DFT results

orthorhombic Ba5As2O2 (Ima2, orthorhombic) was studied in r2SCAN+rVV10 and r2SCAN, where its largest longitudinal e equals 0.74 C/m², its largest longitudinal d equals 21.7 pC/N, its largest shear d equals 31.0 pC/N, its size of hydrostatic d equals 0.8 pC/N, its largest longitudinal g equals 105 mV m/N and its largest thickness coupling k2 equals 4.5 %.

Within r2SCAN + SOC, monoclinic ordered Hf0.5Ti0.5S2 (C2/m, monoclinic) (remark: The undoped crystal's own electrons and holes change the coefficient by 10 μV/K or more up to 10¹⁸ per cm³ at 600 K and up to 10¹⁹ at 900 K, and the second set's often at heavier doping and lower temperature too. Those values hang on the gap, and on giving electrons and holes the same relaxation time. r2SCAN usually makes a gap too narrow. HSE06 gives these bands a gap of 1.09 eV) is found to have a undoped conductivity over relaxation time (300 K) of 0.00010 ×10¹⁸ per Ω m s, a undoped conductivity over relaxation time (600 K) of 0.067 ×10¹⁸ per Ω m s and a undoped conductivity over relaxation time (900 K) of 0.75 ×10¹⁸ per Ω m s.